Calculated properties

With r2SCAN meta-GGA, we obtain for Sr2ZnIn3 [Pmm2] an avg. Bader charge (Sr) of 1.35 e, an avg. Bader charge (Zn) of -0.50 e and an avg. Bader charge (In) of -0.74 e. With r2SCAN+rVV10, we obtain for CsYMgSe3 [Cmcm] an avg. Bader charge (Cs) of 0.81 e, an avg. Bader charge (Y) of 1.97 e, an avg. Bader charge (Mg) of 1.63 e and an avg. Bader charge (Se) of -1.47 e.